Simulation summary

Calculations on the polar AbA BcB configuration of parallel bilayer MoS$_{2}$ (layers pressed together at 4 GPa, registry given from bottom to top, anions as capital letters) with r²SCAN+rVV10 (remark: not checked against measurements) yield a sheet density of electrons donated by the lower layer to the upper layer of 3.79 ×10¹² cm⁻².